Calculated properties

ordered Si$_{0.5}$Ge$_{0.125}$Sn$_{0.375}$ (#146) by DFT (PBEsol) -> formation energy per atom 0.23 eV/atom
Tl$_3$VSe$_4$ (#217) by r2SCAN+SOC -> formation energy per atom -0.61 eV/atom